First-principles data

GdBiS3 (space group R3c) by r2SCAN+rVV10 => cell volume per atom 26.6 Å3/atom
LaC8 (space group Fmmm) by r2SCAN => magnetic moment per atom 0.00 μ_B/atom
Ge7Sb2Se10 (space group R-3m, rhombohedral) by rev-vdW-DF2 => ΔEf -0.24 eV per atom
Ca2Rh3Sb (space group R-3m, rhombohedral) by PBEsol => electron-phonon-coupling-weighted log-average phonon energy 13.2 meV, λL (clean limit) 69 nm, ξ_clean 2572 nm, λep⟨(ħω)²⟩ 79 meV²
half-Heusler CuCdSb by r2SCAN, from the optical spectrum => conduction-electron plasma energy 4.98 eV
Mg4Ti4C3O5 (space group R-3m, rhombohedral) by r2SCAN => cell volume per atom 9.8 Å3/atom
CsPdBr3 (space group C2/m, monoclinic) by r2SCAN+rVV10 => theoretical density 4.53 g/cm^3, energy relative to competing phases 61 meV atom⁻¹, cohesive energy Ec 2.99 eV per atom
Ga(NH2)F2 (space group C222_1, orthorhombic) by HSE06+D3 => ΔEf -1.52 eV per atom